At the harmonic transition-state theory on optB88-vdW//rev-vdW-DF2 level, the reaction CH3OH* → CH2OH* + H* on Mo(321) precovered with 7.2 Cl per nm² (1.11 nm² cell) (remark: the same calculation in rev-vdW-DF2 missed its lab check on clean surfaces' barriers) shows a decadic logarithm of the forward rate coefficient in s⁻¹ at 200 °C of -1.1, a decadic logarithm of the forward rate coefficient in s⁻¹ at 300 °C of 1.4, a decadic logarithm of the forward rate coefficient in s⁻¹ at 400 °C of 3.1, a 300 °C reverse rate constant per site at unit coverages, log10(k/s⁻¹) of 2.9 and a log10 of the reactive sticking coefficient at 300 °C, neglecting site blocking by the layer of -7.2.

At the ωB97X-D3(BJ) level, the transition state of the gas-phase protolysis SiCl(CH3)(OCH3)2 + CH3OH → SiCl(OCH3)3 + CH4 (singlet path) shows an abs(ν_imag) of 1261 1/cm, a r_Si–H (extra reactant–reactant bond) of 1.84 angstrom, a Mayer bond order of the additional Si–H bond between the two reactants of 0.15 and a net Hirshfeld charge on the first reactant moiety of -0.14 e.

At the RPBE on r²SCAN geometries level, Cd migration by the vacancy mechanism in V2AlC (P63/mmc) (on Al's site, paired with a vacancy of Al) (remark: not checked against measurements) shows an impurity–vacancy binding energy (positive if attractive) of 0.04 eV.

According to DD-PBE0 on HSE06 geometries, Al on Hf's site next to N on O's site in HfO2 (Pca21) (charge +1, spin 1/2, on the O site with 3 Hf at a mean 2.10 Å, about C1 symmetry, nucleus: Hf with 6 O at 2.03 to 2.20 Å and 1 N at 2.34 Å, 2.34 Å from the atom with the most spin) (remark: the electron may be partly the host's own) has a net spin within the atom's Voronoi cell of -0.008 electrons.

At the r²SCAN + T-matrix and Boltzmann transport level, Zn_In in c-indium oxide (site In (C2), q = +3, 2 unpaired electrons, free-carrier scattering off, N_def = 1×10²⁰/cm³) (remark: this method missed its lab check on dopants that give free carriers; leaves out scattering by the defect's spin or reorientation; rough, as an atom is too loosely held to be harmonic; sensitive to a small gap between the defect's levels) shows a lattice thermal conductivity at 300 K with defect scattering from the mass difference only of 13.2 W m⁻¹ K⁻¹.

According to rev-vdW-DF2, GaEt3 adsorbed on bare Ta(110) (coverage 0.81 per nm², intact) (remark: at best metastable, as a reacted form is lower in r2SCAN+rVV10) has a shortest Ga-Ta bond length between adsorbate and surface of 2.76 angstrom.

According to RPBE on r²SCAN geometries, Pt diffusion via vacancies in titanium disilicide (Cmcm) (on the Si site, paired with a V_Si, axes a < c < b, rich limits from the pure elements or spontaneous vacancy formation, competing phases ignored) (remark: the same calculation in r2SCAN missed its lab check; diffusion in real samples may be far faster) has an activation energy of diffusion with equilibrium vacancies, Ti-rich of 1.46 eV and an activation energy of diffusion with equilibrium vacancies, Si-rich of 2.15 eV.

According to rev-vdW-DF2, RuCl4 adsorbed on Ru/Si-terminated CsCl-type RuSi(110) precovered with 12.3 H per nm² (lateral cell area: 0.97 nm²) (remark: this method missed its lab check on clean surfaces; the surface itself rearranges; the layer rearranges into a higher form than its reference, and a lower one may exist) has an Ead (negative = bound) of -2.00 eV and an adsorption energy difference from the bare surface (positive if weaker) of 2.35 eV.

According to r²SCAN+rVV10, the band of the Si-O stretch of OH bonded to Si (the higher in wavenumber of 2 such; one mode per cell) at the reacting site after the step O-H* + Hf(NMe2)4 → O-Hf(NMe2)3* + HNMe2 on (0001) face of 4H-SiC with each surface silicon capped by a single OH group (A_cell = 1.0 nm²) (remark: an idealized termination; the product may have lower forms) has an avg. bond length (stretching bonds) of 1.631 angstrom, a Cartesian spring constant between the bonded atoms along the internuclear axis of 25.2 eV/Å² and a proportion of the band due to the named motion of 76 %.

At the HISS level, Zn_Si near the a-SiO2/a-InGaZnO4 interface (0.5 Å into the amorphous SiO2 from interface 2, at a site bonded to 4 O, Fermi level at the VBM of amorphous InGaZnO4, against hcp Zn and Si) (remark: one site in one model; includes a wider rearrangement of the stack; a hybrid's energy for a metal is a doubtful reference; not checked against measurements) shows a ΔEf, charge state 0 of 7.79 eV.

According to HSE06 on r²SCAN geometries, interstitial Hf at the perfect screw dislocation in Si (Fd-3m) (Burgers vector 1/2⟨110⟩, line along ⟨110⟩, core structure: glide set, reconstructed with a double period, one defect per 15.4 Å of line) (remark: the same calculation in r2SCAN missed its lab check) has a binding energy to the dislocation (positive = attractive) at a Fermi level 0.22 eV above the VBM of 1.52 eV and a binding energy to the dislocation (positive = attractive) at a Fermi level 0.95 eV above the VBM of 2.07 eV.

According to r²SCAN+rVV10, a C atom (bonded to H and 2 C, and to Ge of the surface) of intact adsorbed RuCp2 on bare Ge(100) in the p(2×2) buckled-dimer reconstruction (at a coverage of 0.78/nm²) (remark: partly dissociated, with a bond stretched by over 18%) has a bond length d(C-H) of 1.10 angstrom, a bond length d(C-C) of 1.52 angstrom, an adsorbate–surface C–Ge bond length of 1.97 angstrom and a z − z(top heavy atom of the adsorbate-free surface) of 1.5 angstrom.

According to r²SCAN+rVV10, the reaction Si-O + HBr → Si-Br + H-O of one molecule with one Si-O bond in H-free amorphous silicon oxycarbide with 9 at.% C (Si42C10O64 model) (at one Si–O–Si linkage of 92°, 1.65 Å breaking bond selected for a low-energy saddle point, target Si bonded to 3 O and 1 C, leaving O to 2 Si) (remark: this method missed its lab check on reaction energies; the glass is a bond-switching model) has a ΔG_rxn (25 °C, each gas at 1 bar) of 0.29 eV, a ΔG_rxn (400 °C, each gas at 1 bar) of 0.85 eV and a ΔG_rxn (900 °C, each gas at 1 bar) of 1.55 eV.

At the DD-RSH-CAM level, Pd_i in cristobalite-like germanium diselenide (I-42d) (remark: a lower state may be missing; less sure for a partly filled d or f shell; this method missed its lab check) shows a (0/1+) donor level above the valence band of 1.54 eV and a (0/1+) donor level below the conduction band of 1.31 eV.

According to r²SCAN, an O atom (bonded to 3 In and 1 Zn; 4.00 Å from the defect) at an O vacancy (charge 0; the missing O was bonded to 1 In and 2 Ga; nearest metals In at 1.6 Å, Ga at 1.7 Å, Ga at 2.2 Å, Zn at 3.4 Å and Zn at 3.5 Å) in amorphous In-Ga-Zn oxide (In:Ga:Zn = 2:1:1) (remark: not checked against measurements; a learned potential made the glass; with the core hole its sign may differ) has an initial-state ΔBE(O 1s) vs. the O mean in the defect-free film of 0.23 eV and an initial-state O 1s core-level shift (CLS) from the same atom's binding energy in the pristine structure of 0.08 eV.

According to GGA-PBEsol, a single adsorbed titanium atom on (110)-oriented tungsten strained 3% in biaxial tension (remark: not checked against measurements) has a surface migration energy by the hopping mechanism, easiest direction of 0.500 eV.